r2SCAN+D3(BJ)+SOC run on Ga3Al5As3Sb5 [R3m] (remark: doubtful: it includes the strain energy of another functional's geometry) finished: formation enthalpy = -0.3 eV/atom
PET-OMat-S (machine-learned potential) run on Sc2In2GaN5 [R3m], at 10 GPa finished: volume per atom = 11 Å³ per atom
DFT-r2SCAN run on TaFe4Au [F-43m] (remark: doubtful) finished: K_0 = 163 GPa
LC-ωPBE run on COSe [R3m], on the lattice of COS finished: calculated bandgap energy = 10.3 eV
MACE-MPA-0 (machine-learned potential) run on Zn5HgO6 [C2/m] (remark: without LO-TO splitting) finished: ω_max(Γ) = 486 1/cm
r2SCAN+D3(BJ) run on SbAs3Se6 [P2_1/m], -0.8% uniaxial strain along [100] finished: volume per atom = 25 Å³ per atom
r2SCAN+D3(BJ) run on MgSn5O6 [P4mm], -2% biaxial strain in the (001) plane finished: lattice constant a = 3.743 angstrom, unit-cell edge length c = 14.48 angstrom, ρ = 5.843 g/cm^3, avg. NN distance r_NN = 2.133 angstrom, shortest center-to-vertex distance in the Mg coordination polyhedron = 1.941 angstrom, maximum distance from Mg to its first-shell neighbors = 1.941 angstrom
rev-vdW-DF2 run on SeO2 [P2_12_12_1], +3.6% shear strain between [100] and [001] finished: calculated smallest direct gap = 3.247 eV
DFT-PBEsol run on TaMoN2 [Pmma] finished: formation enthalpy = -0.8 eV/atom
SCAN run on Ta2Sn3S6Se4 [P3m1] finished: DOS near E_F (about ±0.4 eV) = 0.267 states/eV per atom
WC run on Ti2Ru8Zn3InGa2 [I4/mmm] finished: DOS near E_F (about ±0.4 eV) = 1.015 states/eV per atom
DFT-r2SCAN run on Cu2ScIn5P4S4 [I-42m] finished: calculated smallest direct gap = 0.705 eV
GFN1-xTB (tight binding) run on Ge3C2 [I-4m2], at 4 GPa finished: volume per atom = 15 Å³ per atom
DFT-r2SCAN run on CuNbO3 [P2_1/c], -2% biaxial strain in the (001) plane finished: median optical transition energy E_med = 3.875 eV, elastic strain energy = 7.534 meV per atom, mean in-plane stress σ_∥ (positive = tensile) = -5.317 GPa
rev-vdW-DF2 run on C5N4 [R3c], at 1 GPa finished: volume per atom = 13 Å³ per atom
mTASK run on Mg2SnSiAs4 [I-4], +1% biaxial strain in the (100) plane finished: absorption edge at α = 10 μm⁻¹ = 2.776 eV, reflectivity R(λ = 589 nm) = 24.46 %, n(589 nm) = 2.957, Im(ñ) at 589 nm = 0.000, n(193 nm) = 2.068, Im(ñ) at 193 nm = 2.101
DFT-r2SCAN run on C14H10N4Se4 [P-1] finished: DOS near E_F (about ±0.4 eV) = 0.125 states/eV per atom
LDA+SOC run on HfTe2 [P-3m1] finished: calculated bandgap energy = 0.0 eV
DFT-PBEsol run on LaYAl2O6 [Imm2], at 6 GPa finished: volume per atom = 10 Å³ per atom
DFT-r2SCAN run on MgZn3Se3Te [P3m1] finished: formation enthalpy = -0.9 eV/atom
r2SCAN+rVV10 run on C14H14N4O4 [P-1], -1.5% biaxial strain in the (001) plane finished: calculated smallest direct gap = 1.980 eV
DFT (LDA) run on Mn4Co3Ni [P4/mmm] finished: K_0 = 223 GPa
TM run on NbTe4 [P4/mcc], +2.25% uniaxial strain along [001], other dimensions held finished: calculated bandgap energy = 0.0 eV [measured: unstrained NbTe4 (P4/mcc): band gap 0 eV (metallic, no gap)]
DFT-PBEsol run on TlErS2 [P6_3/mmc] finished: formation enthalpy = -1.4 eV/atom